{"compound": "barium metasilicate (BaSiO3)", "space_group": "P63/mmc, No. 194", "system": "temperature: 300, mass of: Si, mass: 58.7", "method": "Boltzmann equation in r2SCAN, with Si's mass set to 58.7", "mean lattice thermal conductivity at 300 K by the Boltzmann equation in r2SCAN, with one element's mass changed [W/(m K)]": 14.57, "lattice thermal conductivity in its best direction at 300 K by the Boltzmann equation in r2SCAN, with one element's mass changed [W/(m K)]": 36.30, "lattice thermal conductivity in its worst direction at 300 K by the Boltzmann equation in r2SCAN, with one element's mass changed [W/(m K)]": 3.70, "ratio of the best direction's lattice thermal conductivity to the worst's at 300 K by the Boltzmann equation in r2SCAN, with one element's mass changed": 9.81, "mean lattice thermal conductivity with one isotope of each element at 300 K by the Boltzmann equation in r2SCAN, with one element's mass changed [W/(m K)]": 15.13, "mean width of the phonons, as a share of their frequency, at 300 K by the Boltzmann equation in r2SCAN, with one element's mass changed [%]": 2.51}
{"compound": "CuAgAsP3", "space_group": "P21/c", "system": "temperature: 300, mass of: Ag, mass: 6.9", "method": "Boltzmann equation in r2SCAN+rVV10, with Ag's mass set to 6.9", "mean lattice thermal conductivity at 300 K by the Boltzmann equation in r2SCAN, with one element's mass changed [W/(m K)]": 3.71, "lattice thermal conductivity in its best direction at 300 K by the Boltzmann equation in r2SCAN, with one element's mass changed [W/(m K)]": 4.05, "lattice thermal conductivity in its worst direction at 300 K by the Boltzmann equation in r2SCAN, with one element's mass changed [W/(m K)]": 3.09, "ratio of the best direction's lattice thermal conductivity to the worst's at 300 K by the Boltzmann equation in r2SCAN, with one element's mass changed": 1.31, "mean lattice thermal conductivity with one isotope of each element at 300 K by the Boltzmann equation in r2SCAN, with one element's mass changed [W/(m K)]": 3.72, "mean width of the phonons, as a share of their frequency, at 300 K by the Boltzmann equation in r2SCAN, with one element's mass changed [%]": 2.12}